{"compound": "Σ49 (9-14)[11-2] symmetric tilt grain boundary in fcc Cu", "method": "r2SCAN meta-GGA", "min. Cu-Cu interatomic distance, d_min [Å]": 2.24}